{"compound": "bare anatase TiO2(101)", "system": "ordered monolayer of the carboxylic acid C13H26O2 (R-COOH → RCOO* + H*, R = dodecyl, H* on a surface anion)", "method": "BEEF-vdW on rev-vdW-DF2 geometries", "remark": "this kind of calculation missed its lab check", "packing density with the lowest energy per molecule (out of 2.58, 3.45 and 5.17) [molecules/nm²]": 2.58}